TiHfNbC$_3$ (I4mm, tetragonal) / PET-OMAD-S (machine-learned potential) / softest optical mode frequency at q = 0 (negative if unstable) 150.2 1/cm
Sc$_4$AgZnGa$_2$ (R$\bar{3}$m, rhombohedral), substitutional La on the Sc site (La$_{Sc}$) (8-fold site), site fraction 1/16 / r²SCAN+D3(BJ) / electronic DOS in a window of about ±0.4 eV centered on the Fermi energy 0.668 states/eV per atom
TiNbSi$_2$As$_2$ (P4mm, tetragonal), substitutional vanadium on the Ti site, site fraction 1/4 / vdW-DF2 (remark: doubtful: it includes the strain energy of another functional's geometry) / substitutional energy 0.85 eV
fluorite-type platinum dialuminide (Fm$\bar{3}$m, cubic), substitutional Co on the Al site (Co$_{Al}$), site fraction 1/16 / r²SCAN / unit-cell parameter a 5.894 Å / doped-site bond distance d$_{avg}$, averaged over the 4 nearest neighbours 2.542 Å / atomic volume change ΔΩ/Ω$_0$ -0.500 %
Pd$_9$AgSn$_2$ (P4/mmm, tetragonal) / HSE12s / electronic DOS in a window of about ±0.4 eV centered on the Fermi energy 0.490 states/eV per atom
OsBiSe (P2$_1$/c, monoclinic), (0 1 0) slab, 9.6-Å-thick slab / PBEsol / surface energy γ 1.09 J m-2
CaZnPH (Cmc21) / r²SCAN / calculated electronic band gap 1.22 eV
SrAu$_2$Ge$_2$ (P4/nmm, tetragonal) / r²SCAN / formation energy per atom -0.51 eV per atom
Hf$_2$NiSi$_3$ (Fmmm, orthorhombic), neutral Si-on-Ni antisite defect (Si$_{Ni}$), relative to the pure elements, supercell of 36 atoms / LDA (remark: doubtful: it includes the strain energy of another functional's geometry) / E$_{form}$ 3.09 eV
Zr$_4$Fe$_2$Pt$_2$SbAs$_3$ (C2, monoclinic) / HSE06 / mean nearest-neighbour (NN) distance of antimony for a coordination number of 10 2.875 Å / mean nearest-neighbour (NN) distance of arsenic for a coordination number of 10 2.847 Å
Mo$_3$VTe$_8$ (P$\bar{6}$m2, hexagonal) / r²SCAN / calculated energy separation between the highest filled and lowest empty states 0.128 eV
YWN$_2$ (Pnma, orthorhombic), substitutional P on the N site (P$_{N}$) (next to 3 W and 3 Y), site fraction 1/16 / BEEF-vdW / calculated energy separation between the highest filled and lowest empty states 0.000 eV
YGa3 (Pm-3m), neutral Y interstitial, 32-atom cell / AM05 / electronic DOS in a window of about ±0.4 eV centered on the Fermi energy 0.417 states/eV per atom
Mn$_3$Ni$_2$ (P4/mmm, tetragonal), (0 0 1) slab, 7.6-Å-thick slab / AM05 / net magnetic moment μ 2.16 μ_B/atom
Cu$_2$CdSiS$_2$Se$_2$ (Fmm2, orthorhombic), (1 1 0) slab, 13.9-Å-thick slab / r²SCAN / calculated min. direct gap 0.854 eV
BaTlSb (P6$_3$mc, hexagonal), (10$\bar{1}$0) slab, 12.6-Å-thick slab / HISS+SOC / calculated min. direct gap 0.626 eV
AgInTeSe (P2$_1$, monoclinic) / r²SCAN / E$_{mix}$ (ref. AgInTe$_2$ and AgInSe$_2$, both P21) 10.63 meV per atom
Na$_3$Sn$_2$F$_6$Cl (R$\bar{3}$c, rhombohedral), substitutional Ca on the Na site (Ca$_{Na}$) (site 2 of 2), site fraction 1/6 / HSE06 / calculated energy separation between the highest filled and lowest empty states 0.000 eV
Cd$_2$SnSiP$_4$ (I$\bar{4}$, tetragonal), (1 0 0) slab, 14.4-Å-thick slab / r²SCAN / surface energy γ 0.90 J m-2
tetragonal HfZr2AuN (No. 123) / MS-PBEl / calculated electronic band gap 0.00 eV
Fe$_4$Co (Fmmm, orthorhombic) / PBEsol / electronic DOS in a window of about ±0.2 eV centered on the Fermi energy 0.985 states/eV per atom / spin polarization P close to the Fermi level 10.52 % / largest local spin magnetic moment μ$_{spin}$ 2.424 μ_B
NiS$_6$F$_2$ (C2/m, monoclinic) / TASK (remark: not the ground state) / net magnetic moment μ 0.22 μ_B/atom
BeZnS2 (Cm), (11-20) surface, 5.4 Å film / HSEsol / electron affinity (EA) 3.58 eV
Y2GaSi2 (P4/mbm), neutral Y vacancy, 30-atom cell / r²SCAN / electronic DOS in a window of about ±0.4 eV centered on the Fermi energy 0.364 states/eV per atom
1T-ZrTe2 (P-3m1) / rVV10 / unit-cell parameter a 4.015 Å / cell parameter along the c axis 6.745 Å [experimental value: a = 3.94 Å (CdI2 type)]
CsLiCu$_2$Br$_4$ (I222, orthorhombic), (0 1 0) slab, 12.5-Å-thick slab / HSE06 / electron affinity (EA) 2.56 eV
SrNi$_2$Ge (R$\bar{3}$m, rhombohedral), (10$\bar{1}$0) slab, 9.4-Å-thick slab / r²SCAN / workfunction 3.53 eV
Cs$_2$GeI$_4$ (I4/mmm, tetragonal), neutral Cs vacancy (V$_{Cs}$), 35-atom simulation cell / TASK / calculated maximum bandgap in the neighbourhood of the Fermi energy 1.251 eV / calculated energy separation between the highest filled and lowest empty states 0.000 eV
LaSm$_3$N$_4$ (Pm$\bar{3}$m, cubic) / HSE06 / largest local spin magnetic moment μ$_{spin}$ 4.980 μ_B
CdSb$_2$ (P$\bar{3}$m1, trigonal) / PET-MAD-S 1.6 (machine-learned potential) / G$_{VRH}$ 19.36 GPa / Young's modulus (Voigt–Reuss–Hill average) 50.43 GPa / elastic stiffness c11 75.03 GPa / elastic stiffness c12 24.60 GPa / elastic stiffness c13 32.71 GPa / elastic stiffness c33 54.08 GPa
MgPd4In3 (I4/mmm), neutral Mg vacancy, 32-atom cell, from the pure elements / MS-B86bl (remark: doubtful: it includes the strain energy of another functional's geometry) / E$_{form}$ 2.36 eV
Ir$_2$ZnAl, (110) thin film, about 13 Å thick, with cobalt in place of the outermost iridium / HISS / calculated electronic band gap 0.00 eV